Computed values

With r2SCAN+rVV10, we obtain for Zr5Ti7O24 [Pc] a ρ_calc of 5.10 g/cm3, a signed distance to the hull of all other phases (positive above) of 11 meV per atom and a cohesive energy of the solid of 7.23 eV/atom.